DFT results

Formula	Symmetry	Functional	Remark	Result
lithium scandium bismuth telluride Li$_2$ScBiTe$_4$	P2/m	rMS-RPBEl	doubtful	electron effective mass m* 0.67 m_e
Ru$_2$CoAl$_3$ intermetallic	P4/mmm	OFR2	-	ΔE$_f$ -0.62 eV atom⁻¹